| compound | space group | theory | D_calc [g cm⁻³] | energy relative to competing phases [meV/atom] | cohesive energy per atom [eV per atom] |
|---|---|---|---|---|---|
| Ti2HfO6 | C2/m, #12 | r²SCAN | 5.96 | 64 | 7.07 |